Computed values

| Compound | Space group | Case | Functional | Adsorption energy of N by a learned potential, which relaxed the structure [eV] | Adsorption energy of O by a learned potential, which relaxed the structure [eV] | Adsorption energy of N less that of O by a learned potential, which relaxed the structure [eV] |
|---|---|---|---|---|---|---|
| tetragonal Rh₂Ir₂Be₃ | I4/mmm, tetragonal | (001)-oriented surface | PET-MAD, on a structure that it relaxed and DFT didn't | -1.18 | 0.00 | -1.18 |